Computed values

monoclinic HfO2 (P21/c), Ru on Hf's site, charge -3, spin 1/2, about C1 symmetry, nucleus: O with 3 Hf at 2.04 to 2.13 Å, 3.14 Å from the atom with the most spin / PBEsol on HSE06 geometries (remark: this charge is never the stable one; the sign means little, as η is near 1) / ¹⁷O NQCC: 0.67 MHz
α-Al$_2$O$_3$, oxygen vacancy neighboring a hydrogen interstitial, charge 0, spin 1/2, about C1 symmetry, nucleus: O with 4 Al at 1.82 to 2.00 Å, 4.52 Å from the atom with the most spin / r2SCAN on HSE06 geometries (remark: this charge is never the stable one) / ¹⁷O NQCC: 2.00 MHz / spin-up minus spin-down electron count in the atom's Voronoi cell: 0.030 electrons
quartz (SiO$_2$) (P3$_2$21, #154), iron-on-silicon substitution, charge +1, spin 3/2, about C2 symmetry, nucleus: O with 1 Si at 1.66 Å and 1 Fe at 1.69 Å, 1.69 Å from the atom with the most spin, mean of 2 alike / r2SCAN on HSE06 geometries / ¹⁷O NQCC: -3.69 MHz / spin-up minus spin-down electron count in the atom's Voronoi cell: 0.165 electrons